First-principles data

Within ωB97M-V/SMD//B3LYP-D4, HF2⁻-induced rupture of the Si–Cl bond of SiH3-Cl in aqueous media (3 further explicit waters, etchant at 1 mol/L, associative path) (remark: this method missed its lab check) is found to have a ΔG(separated reactants → reactant complex) at 25 °C of 9.6 kJ/mol, a ΔG(INT) vs. separated reactants (adduct, 25 °C) of -21.4 kJ/mol and a Gibbs energy ΔG of the post-reactive complex relative to the reactants at infinite separation (25 °C) of -30.2 kJ/mol.
Within RPBE + dilute-defect thermodynamics, the V(Al) defect in Ni2Al3 (space group P-3m1, No. 164) (site of multiplicity 2 and symmetry 3m.) (remark: the same calculation in r2SCAN missed its lab check on diffusion in compounds) is found to have an apparent activation energy of defect formation at 300 °C in the perfectly stoichiometric compound of 2.68 eV, an effective formation energy at 300 °C with 0.2 at.% excess Al of 2.88 eV and an effective formation energy at 300 °C with 0.2 at.% excess Ni of 2.33 eV.
Within HSE06 on r2SCAN geometries, an In atom (bonded to 5 O; 3.99 Å from the defect) at an O vacancy (charge 0; the missing O was bonded to 3 In; nearest metals In at 1.7 Å, In at 2.0 Å, In at 2.6 Å, Zn at 3.3 Å and In at 3.6 Å) in amorphous In-Ga-Zn-O (In:Ga:Zn = 3:1:1) (remark: such values missed their lab check, which had only other elements; a learned potential made the glass) is found to have a ¹¹⁵In NQCC (C_Q) of 224 MHz.
Within ωB97M-V//ωB97X-D3(BJ), PbO⁻ → O⁻ + Pb (gas phase) (remark: not checked against measurements; unsure, as CCSD(T) disagrees; an atom's spin-orbit lowering may be too small) is found to have a 0 K dissociation energy of 3.21 eV.
one Zn atom on a free-standing 1H-WS2 sheet with a WS3 vacancy complex cut from the top side, three S neighbours of the missing W being absent was studied in HSE06+rVV10 on r2SCAN+rVV10 geometries (remark: not checked against measurements; leaving the opening costs more), where its energy barrier for penetration through the sheet from above, measured from the landing site equals 0.15 eV and its through-sheet diffusion barrier from below, starting at the landing site equals 0.07 eV.
Within ωB97M-V//ωB97X-D3(BJ), the gas-phase dissociative ionization e⁻ + BCl2(NMe2) → BCl(NMe2)⁺ + Cl + 2 e⁻ (remark: not checked against measurements) is found to have a 0 K thermochemical limit for the reaction of 11.52 eV.
Within r2SCAN+rVV10, Si(100)-(2×1), with one H on each dimer atom, after replacing 3.4 H per nm² by F (1.18 nm² cell) (remark: this method missed its lab check on level shifts) is found to have a change in vacuum level on surface modification, aligned to the potential in the slab interior of 0.77 eV.
the gas-phase dissociative electron attachment e⁻ + CuCp(C2H4) → Cu(C2H4)⁻ (as loosely held pieces) + Cp was studied in r2SCAN-D4//ωB97X-D3(BJ) (remark: not checked against measurements), where its 0 K thermochemical limit for the reaction equals 3.09 eV.
Within PBE0-D3(BJ)//ωB97X-D3(BJ), the dissociative (e, 2e) ionisation of an isolated Sn(allyl) molecule into allyl⁺ and atomic tin (remark: not checked against measurements; an atom's spin-orbit lowering may be too small) is found to have a 0 K thermochemical limit for the reaction of 10.23 eV.
Within rev-vdW-DF2//r2SCAN+rVV10, the reaction SiCl2(g) → SiCl2* (addition to dangling bonds; the Si atom bridges the two sites) at the two atoms of one dimer (bare Ge and bare Ge) on Ge(001)-(2×1) with all other surface sites capped by H (2.56 nm² cell) (remark: not checked against measurements) is found to have an energy change on going from the separated reactants to the product of -1.80 eV.
Within scalar-relativistic Hartree-Fock, an isolated system of one neutral zirconium atom and one neutral gold atom (lowest electronic state found, head-on collision, by centre-of-mass energy) (remark: not checked against measurements) is found to have a distance of closest approach at 1 eV of 2.124 angstrom, a distance of closest approach at 3 eV of 2.001 angstrom, a distance of closest approach at 10 eV of 1.753 angstrom, a distance of closest approach at 30 eV of 1.487 angstrom, a distance of closest approach at 100 eV of 1.205 angstrom and a distance of closest approach at 300 eV of 0.967 angstrom.
the acid dissociation [ReO3F(H2O)2] ⇌ [ReO3F(OH)]⁻ + H2O + H⁺ in aqueous solution was studied in r2SCAN-D4/SMD//B3LYP-D4 with no outer waters and a literature proton hydration energy (remark: the same calculation in ωB97M-V/SMD missed its lab check; the method's mean absolute error on like measurements is 4.0 log units), where its −log₁₀ Ka (T = 25 °C) equals -0.5.
The band of the symmetric N-H stretch of weakly hydrogen-bonded NH2 bonded to Al (3 modes per cell) at the reacting site after the step N-H* + HfCl4 → N-HfCl3* + HCl on AlN(10-10), with one NH2 on each top Al and one H on each top N (0.9 nm² cell) was studied in r2SCAN+rVV10 (remark: noisy force constants; the product may have lower forms), where its longitudinal Cartesian force constant between the bonded atoms equals 40.7 eV/Å².
The Pt(Si) defect in α-quartz silicon(IV) oxide (charge +1, spin 1/2, about C2 symmetry) was studied in r2SCAN on HSE06 geometries (remark: the ground state is unsure), where its total spin population on the O atoms equals 0.58 electrons, its total spin population on the Pt atoms equals 0.42 electrons and its total spin population on the Si atoms equals 0.00 electrons.
TiCp(NH)Cl2 adsorbed on N/Ti-terminated TiN(100) was studied in rev-vdW-DF2 (remark: some starts fell apart, so it may be short-lived), where its net atoms-in-molecules (AIM) charge of the adsorbate equals -0.81 e, its adsorption-induced work function change at a coverage of one adsorbate per 1.07 nm² equals 0.12 eV and its top harmonic vibrational frequency of the adsorbed species equals 3399 cm⁻¹.
Within LDA on r2SCAN+rVV10 geometries, tetragonal (P4mm) BaTiO3(001) sandwiched between short-circuited Ag(001) electrodes (16 cation planes thick, ending in TiO2 below and BaO above, fcc Ag strained to fit the film, abrupt single-domain model, polarized toward the top interface, reached by spontaneous reversal from the opposite polarity) (remark: not checked against measurements; carriers spilled into the film in r2SCAN+rVV10, so barriers and fields reflect a pinned band edge, not the interface) is found to have a normal component of the electric field within the film (negative if directed against the polarisation) of 0.1 MV/cm.
An O atom (bonded to H and C, and to Ti of the surface) of intact adsorbed EtCOOH on clean C54 TiSi2(001) surface (coverage 0.64 per nm²) was studied in RPBE ΔSCF on r2SCAN+rVV10 geometries (remark: not checked against measurements; the thin slab distorts; the surface is metastable, as it has a lower form; a bond of the surface opens), where its core-level O 1s binding-energy shift (relative to O bonded to H and C in gaseous EtCOOH, after adding the adsorbate-free surface's work function) equals -2.47 eV.
Within CCSD(T)//ωB97X-D3(BJ), the electron-attachment-induced fragmentation of vapor-phase CCl2I2 into CCl2I⁻ and neutral I (remark: not checked against measurements) is found to have a 0 K thermochemical limit for the reaction of -0.63 eV.
Within RPBE, a single Rh adatom at a B step (with a triangular microfacet), with Si in every second site of its edge, of Rh(111) (remark: the same calculation in r2SCAN+rVV10 missed its lab check on metal adatoms; the added element's arrangement is assumed) is found to have an adatom binding energy at the foot of the step, relative to the free atom (negative if bound) of -4.717 eV.
Within r2SCAN meta-GGA, a Ga atom (bonded to 4 O; 3.80 Å from the defect) at an O vacancy (charge 0; the missing O was bonded to 3 In; nearest metals In at 1.4 Å, In at 2.1 Å, In at 2.2 Å, In at 3.2 Å and In at 3.6 Å) in amorphous In-Ga-Zn-O (In:Ga:Zn = 10:1:1) (remark: not checked against measurements; a learned potential made the glass; with the core hole its sign may differ) is found to have a Ga 1s binding energy shift in the initial-state approximation, relative to the Ga mean in the pristine film of -0.24 eV and an initial-state Ga 1s core-level binding energy shift relative to the same atom in the defect-free structure of -0.05 eV.
the reaction Cu(hfac)2* → Cu(CF3C(O)CC(CF3)O)(hfac)* + H* on Al-terminated θ-CuAl2(001) (hfac: hexafluoroacetylacetonate) was studied in harmonic transition-state theory on r2SCAN+rVV10//rev-vdW-DF2 (remark: the same calculation in rev-vdW-DF2 missed its lab check on barriers; the surface itself rearranges; it probably has a faster way to split), where its log10 k_fwd (s⁻¹) at 200 °C equals -12.5, its log10 k_fwd (s⁻¹) at 300 °C equals -8.1, its log10 k_fwd (s⁻¹) at 400 °C equals -4.9, its log10 of the reverse reaction rate per site in s⁻¹ at unit coverages and 300 °C equals -1.2 and its log10 of the reaction probability per incident gas molecule at 300 °C equals 0.0.
IrGe4 (space group P3121, No. 152) (r2SCAN structure) was studied in r2SCAN+SOC + Boltzmann transport with a constant relaxation time (remark: the same calculation in r2SCAN missed its lab check on Hall coefficients for a constant mean free path; so anisotropic that a polycrystal's value can lie far from the mean), where its ordinary RH (B ∥ a, B → 0, 295 K) equals 9.81 ×10⁻¹⁰ m³/C, its ordinary part of the weak-field Hall coefficient at 295 K for H//c (RH < 0 if electron-like) equals 43.0 ×10⁻¹⁰ m³/C and its ordinary Hall coefficient R0 in the weak-field limit at 295 K, averaged over directions (negative for electron-like carriers) equals 20.9 ×10⁻¹⁰ m³/C.
Within ωB97M-V//r2SCAN+rVV10, the reaction N-Hf(NH2)(NMe2)2* + NH3 → N-Hf(NH2)2(NMe2)* + HNMe2 (co-reactant's ligand exchange; following N-H* + Hf(NMe2)4 → N-Hf(NMe2)3* + HNMe2 and then N-Hf(NMe2)3* + NH3 → N-Hf(NH2)(NMe2)2* + HNMe2; the grafted Hf is bonded to one NH and one NH2 of the surface) on β-Si3N4(0001) with 6.0 NH2 and 6.0 NH per nm² (1.50 nm² cell) (remark: r2SCAN+rVV10 missed its lab check on barriers) is found to have an Ea (relative to the adsorbed state) of 0.92 eV, an ETS − E(separated reactants) of 0.36 eV, a ΔE‡_rev (adsorbed products) of 0.53 eV and an overall energy barrier including desorption (largest rise from any state to a later one) of 0.93 eV.
(dimethylamino)trimethylsilane adsorbed on amorphous MoO3 with 4.1 OH/nm² (model of the native oxide on Mo) (1.46 nm² cell, gas at 10 Pa) was studied in transition-state theory on rev-vdW-DF2//r2SCAN+rVV10 (remark: not checked against measurements; a lower, reacted state exists; an electron probably moves on adsorption; one patch of a glass that a learned potential made; the adsorbed molecule is an ion), where its log₁₀ of the equilibrium fractional surface coverage of the undissociated molecule at 250 °C, reactions excluded equals -6.4.
Within r2SCAN on HSE06 geometries, the V(Ga) defect in gallium monophosphide (GaP) (charge -1, spin 1, about C3v symmetry) is found to have a total spin population on the Ga atoms of 0.16 electrons and a total spin population on the P atoms of 1.84 electrons.
Within HSE06 hybrid DFT, an O vacancy holding one H in amorphous In-Ga oxide (In:Ga = 1:5) (remark: a learned potential made the glass; not checked against measurements) is found to have a standard deviation over sites of the reaction energy per H for filling the vacancy from H2 gas, charge state 0 empty and +1 filled, Fermi level at the CBM of 0.37 eV and a standard deviation over sites of the reaction energy per H for filling the vacancy from H2 gas, charge state +2 empty and +1 filled, Fermi level at the CBM of 0.62 eV.
CCCCC* → CCCC* + C* on Ru(10-15) was studied in harmonic transition-state theory on rev-vdW-DF2 (remark: this method missed its lab check on barriers), where its log10 k_fwd (s⁻¹) at 200 °C equals 2.1, its log10 k_fwd (s⁻¹) at 300 °C equals 4.0, its log10 k_fwd (s⁻¹) at 400 °C equals 5.3 and its log10 of the reverse reaction rate per site in s⁻¹ at unit coverages and 300 °C equals -1.9.
normal O site near the interface of an amorphous Al2O3 film on amorphous InGaZn4O7 (3.0 Å into the amorphous Al2O3 from interface 2, total charge +1, reaction: O-H → H on another O, sought towards the channel's middle) was studied in r2SCAN meta-GGA (remark: one path at one site in one model; not checked against measurements), where its energy barrier from the initial state to the transition state equals 0.14 eV, its Ea,rev equals 0.94 eV and its reaction energy ΔEr (EFS − EIS) equals -0.80 eV.
the gas-phase electron-impact dissociative ionization e + SnH(SiH3) → SnH⁺ + SiH3 + 2e was studied in PBE0-D3(BJ)//ωB97X-D3(BJ) (remark: not checked against measurements), where its 0 K thermochemical limit for the reaction equals 9.52 eV.
Within r2SCAN+rVV10, wz-AlN containing Mg and Zr at overall cation-site fractions of 25% and 25%, with the dopants arranged in unbroken columns along [0001] (stress-free, Al24Mg12Zr12N48 cell) is found to have a volumetric mass density of 3.910 g/cm3, an ω_eff,⊥ of the polar phonons (⊥ c) of 590 cm⁻¹ and an effective polar phonon frequency (∥ c) of 401 cm⁻¹.
Within DFT (PBEsol), NbNiSi (space group Pnma) (r2SCAN structure, axes b < a < c) is found to have a ballistic-limit conductance per cross-sectional area, current crossing the (111) plane of 0.400 ×10¹⁵ S/m².
Within LAK ΔSCF on r2SCAN geometries, a hydroxyl's O at interstitial H (charge -1; with two electrons trapped on metals) in amorphous In-Ga-Zn-O (In:Ga:Zn = 2:2:1) (remark: a learned potential made the glass; without the cell's charged background, about 0.2 eV higher per unit of positive charge; some sites may ionize in a larger cell; some sites aren't minima in HSE06; some sites include a lasting rearrangement of the glass; most sites are probably less stable than at charge +1) is found to have an O 1s BE shift vs. the defect-free film's O mean (average of 32 sites) of 1.09 eV, a ΔBE(O 1s) relative to the O mean in the defect-free film (min of 32 sites) of 0.13 eV, a ΔBE(O 1s) relative to the O mean in the defect-free film (max of 32 sites) of 2.29 eV, an average O 1s chemical shift for oxygen bonded to 2 In (4 sites, relative to the mean oxygen binding energy in the defect-free film) of 0.56 eV, a chemical shift of the O 1s binding energy with respect to its average in the defect-free film, averaged over the 4 O atoms bound to 2 In and 1 Ga of 1.42 eV and a chemical shift of the O 1s binding energy with respect to its average in the defect-free film, averaged over the 5 O atoms bound to 2 In and 1 Zn of 1.09 eV.